Simulation summary

We ran r2SCAN on BiF3 (Ama2, #40) (metal: Li, role: cathode) and found that its average voltage vs. Li down to 1.5 V is 2.86 V, its Li storage capacity down to 1.5 V is 302 mAh/g and its ΔV/V (Li half-cell, discharged to 1.5 V) is 50 %.